First-principles data

crystal & space group & system & theory & remark & result \\
\hline
HfO$_{2}$ in the antipolar Pbca structure, dual-substituted on the cation sublattice with 6.25% La and 6.25% Ta & - & polar-phase (001) in-plane lattice, ε$_{∥}$ = -2%, this phase in its lowest-energy epitaxial orientation, single quasirandom Hf$_{28}$La$_{2}$Ta$_{2}$O$_{64}$ supercell & DFT-PBEsol & not checked against measurements & energy relative to the polar orthorhombic Pca2_1 film -43.6 meV per formula unit \\
bare W(110) surface & - & B atom (in BH2; bonded to 2 H, and to 4 W of the surface) of the adsorbed product of the step BH3 → BH2* + H*, adsorbed at a surface density of 0.88 × 10¹⁴ per cm² & r2SCAN ΔSCF on r2SCAN+rVV10 geometries & not checked against measurements; the product may have lower forms & XPS chemical shift of B 1s vs. B bonded to 3 H in BH$_{3}$(g) (adsorbate-free surface work function added) -4.71 eV; B 1s binding-energy shift excluding final-state relaxation, with the pre-adsorption surface work function added (reference: B bonded to 3 H in gas-phase BH$_{3}$) 0.55 eV; final-state (FS) term of the B 1s CLS (ref. B bound to 3 H in BH$_{3}$ gas, adsorbate-free surface WF added) -5.26 eV \\
the reaction OH* → H* + O* on Si-terminated Mo3Si(110) precovered with 11.8 O per nm² & - & 1.35 nm² cell & rev-vdW-DF2 & this method missed its lab check on clean surfaces' barriers; the surface itself rearranges; the layer has a lower arrangement that the search missed; the layer rearranges into a higher form than its reference, and a lower one may exist & E$_{TS}$ − E$_{IS}$, with the adsorbed reactant as initial state 1.43 eV \\
monoclinic HfO2 & P21/c & Lu on Hf's site next to Lu on Hf's site, net spin 0 μB at charge 0 and 1 μB at charge -1, in a metastable form at charge -1 & DFT-r2SCAN & one charge is never the lowest (negative U); one vibration describes it poorly; such values missed their lab check & effective vibrational quantum ħΩ at charge 0 along the generalized coordinate Q between charge states 0 and -1 53 meV; mean number of phonons emitted (Huang–Rhys factor) on relaxing in charge state -1 from the charge 0 geometry 96; effective vibrational quantum ħΩ at charge -1 along the generalized coordinate Q between charge states 0 and -1 43 meV \\
zinc blende InP & F$\bar{4}$3m, cubic & indium on the phosphorus site (In$_\text{P}$), charge 0, spin 1, about C3v symmetry, nucleus: P with 4 In at 2.55 to 2.56 Å, 8.37 Å from the atom with the most spin, mean of 6 alike & DFT-HSE06 & the isotropic part lacks core polarization & isotropic component of the phosphorus-31 hyperfine tensor 8.31 MHz; ³¹P anisotropic hyperfine coupling constant b (A∥ = a + 2b) 3.08 MHz \\
N vacancy near the interface of Si$_{3}$N$_{4}$ on the polar faces of Al$_{0.25}$Ga$_{0.75}$N & - & site 3.9 Å inside Al$_{0.25}$Ga$_{0.75}$N from interface 1, where the metal face (0001) of Al$_{0.25}$Ga$_{0.75}$N meets Si$_{3}$N$_{4}$, with 4 Ga nearest neighbours & DFT-HSE06 & one site in one model; this method missed its lab check & U_eff = E(q+1) + E(q−1) − 2E(q) at q = +2 -0.10 eV; U_eff = E(q+1) + E(q−1) − 2E(q) at q = +1 2.43 eV; U_eff = E(q+1) + E(q−1) − 2E(q) at q = 0 0.26 eV \\
non-crystalline In–Ga–Zn oxide with [In]:[Ga]:[Zn] = 3:1:1 & - & In atom (with a share of the trapped electrons; neighbours O at 2.08, 2.14 and 2.17 Å; nearest metal In at 2.93 Å; 5.39 Å from the defect) at interstitial H (charge -1; as a hydroxyl; nearest metals Ga at 2.5 Å, In at 2.6 Å, In at 2.6 Å, Ga at 2.6 Å and In at 3.1 Å) & r2SCAN ΔSCF & not checked against measurements; a learned potential made the glass; metals trap two of the electrons, and in HSE06 such forms are almost never as stable as charge +1; without the cell's charged background, about 0.2 eV higher per unit of positive charge & In 3d BE shift vs. mean In BE of the defect-free film -0.02 eV \\
gas-phase protolysis NbCp(CO)4 + N2H4 → Nb(NH2NH)(CO)4 + CpH & - & - & PBE0-D3(BJ)//ωB97X-D3(BJ) & the same calculation in ωB97M-V missed its lab check on activation energies; the saddle lies below the separated products & activation enthalpy at 298 K relative to the separated reactants on the singlet surface 114.7 kJ/mol \\
fluorinated monoclinic ZrO2(-111), with 18.0 F per nm² & - & top Zr atom (originally bonded to 6 F; already out on the surface, 6.4 Å from its lattice site) carrying 2 NMe2 (the surface has 2 F fewer), in a rebuilt form of the surface, 1.33 nm² cell & r2SCAN+rVV10 & includes a rearrangement of the surface; the surface has many rebuilt forms, and lower ones may exist; the surface is metastable, as it has a lower form & Bader charge of the Zr atom 2.52 e; sum of the Bader charges of the ligands -0.86 e; outward displacement of the Zr atom -0.52 Å; bond length from the Zr atom to its nearest bonded surface atom 2.18 Å; remaining back-bond count of the Zr atom to the surface 4 \\
bond-breaking step CH$_{3}$OH* → CH$_{2}$OH* + H* on oxygen-precovered iridium (111), 9.7 O nm⁻² & - & periodic surface cell of 1.03 square nanometres & harmonic transition-state theory on r2SCAN+rVV10//rev-vdW-DF2 & the same calculation in rev-vdW-DF2 missed its lab check on clean surfaces' barriers; the layer rearranges into a higher form than its reference, and a lower one may exist; the barrier may be too high, as the path starts above the reactants' lowest state; the search may have missed a lower arrangement of the layer & log10 of the rate constant of the forward reaction in s⁻¹ at 200 °C -0.7; log10 of the rate constant of the forward reaction in s⁻¹ at 300 °C 1.7; log10 of the rate constant of the forward reaction in s⁻¹ at 400 °C 3.4; common logarithm of the rate constant of the back reaction in s⁻¹ per site, at 300 °C and unit coverages 6.8 \\
alpha-Al2O3 & R-3c & interstitial Ni, charge +3, spin 1/2, about Ci symmetry, nucleus: Al with 6 O at 1.80 to 2.12 Å, 2.85 Å from the atom with the most spin, mean of 2 alike & PBEsol on HSE06 geometries & - & aluminum-27 nuclear quadrupole coupling eQV_zz/h 2.94 MHz; ∫(ρ↑ − ρ↓) dV over the atom's Voronoi cell 0.000 electrons \\
tetragonal polymorph of HfO$_{2}$ (P42/nmc) with 12.5% of its cations replaced by La, one cation plane normal to the polar phase's b axis being filled before the adjacent one is started, and 3.12% of its O sites left vacant to balance the charge & - & Hf$_{28}$La$_{4}$O$_{62}$ supercell, zero stress & DFT (LDA) & not checked against measurements; the tetragonal cell is distorted, and is tetragonal only on average & shortest axis of the pseudocubic unit cell 5.085 Å; intermediate pseudo-cubic cell parameter 5.104 Å; longest pseudocubic lattice parameter 5.106 Å \\
interstitial N$_{2}$ molecule in amorphous In-Ga-Zn oxide (In:Ga:Zn = 1:2:1) & - & mean over near-void sites & DFT-r2SCAN & a learned potential made the glass; not checked against measurements; a lower hop is often missed; one hop doesn't show how mobile it is & lowest single-jump migration energy E$_{m}$ of N$_{2}$ (charge 0) 2.06 eV \\
the reaction Co(CH3N(CH2)CH2CH2N(CH3)CH3)* → Co* + CH3N(CH2)CH2CH2N(CH3)CH3* on Co/Si-terminated CoSi2(110) & - & - & r2SCAN+rVV10//rev-vdW-DF2 & the same calculation in rev-vdW-DF2 missed its lab check; an earlier saddle may be higher & E$_{TS}$ − E$_{IS}$, with the adsorbed reactant as initial state 0.65 eV \\
Si–N bond scission in SiF$_{3}$-NHCH$_{3}$, a molecular model of SiCN, via acidic hydrolysis with H$_{3}$O⁺ in water & - & with 3 extra explicit water molecules and 1 M etchant, via an associative route & PBE0-D3(BJ)/SMD//B3LYP-D4 & this method missed its lab check; probably too high, as the hydronium must stay beside the bond & ΔG of the product complex vs. separated reactants (25 °C) -68.4 kJ/mol \\
shorted parallel-plate capacitor made of (0001)-oriented WZ Al$_{0.67}$Sc$_{0.33}$N and (111)-oriented, titanium-terminated TiN electrodes & - & 8 cation planes thick, ordered alloy with zigzag chains of the rarer cation, rock-salt TiN strained to fit the film, single domain, with Y in place of all the outermost cations at its top interface, at the bottom electrode & r2SCAN+rVV10 & this method missed its lab check; the electrode is strained by up to 5.6%; an interface reacted; carriers spilled into the film in r2SCAN+rVV10, so barriers and fields reflect a pinned band edge, not the interface; includes any change in the interface's bonding & n-type Schottky barrier for P away from the electrode relative to P toward it -1.15 eV; effective screening length λ$_{eff}$ -0.043 Å \\